Simulation summary

Compound, Symmetry, Case, Theory, Result
In3Te4Br, C2, -, r2SCAN+rVV10, average volume per atom 36.3 Å3/atom
Cr2InAs3, Pmn21, -, r2SCAN+rVV10, largest local moment 3.06 μB; saturation magnetic polarisation J_s 0.00 T; magnitude of the spin polarisation P at the Fermi energy 0.00 %; magnetic energy difference ΔE = E_other − E_FM (lowest-energy other order) -66 meV per magnetic atom
TiKS2, R-3m, (10-11) face, r²SCAN, γ_surf 0.29 J/m2
BiPt3O4, Pm-3n, -, PBEsol, bulk modulus K 207 GPa
Co13Ca3C2, P6/mmm, -, r²SCAN, ΔH_f 0.10 eV/atom
Cu2MoO3, P3, no spin, r²SCAN, mass density 5.26 g/cm^3; cohesive energy per atom 4.94 eV/atom; DOS(E_F) 0.268 per eV per atom
Co3SnSi, P4/nmm, -, r²SCAN, average volume per atom 13.7 Å3/atom
CuAg2AsS4, I-42m, -, r2SCAN+rVV10, average volume per atom 20.6 Å3/atom
Co3Fe5Hf2Sc2, P-6m2, (20-21) face, r²SCAN, γ_surf 2.33 J/m2
Fe5Mn, P63mc, (10-12) face, r²SCAN, γ_surf 2.06 J/m2
RuBiLaO5, P4/nmm, -, r2SCAN+rVV10, net magnetic moment μ 0.00 μB per atom
IrAuO4, P-1, -, r²SCAN, net magnetic moment μ 0.00 μB per atom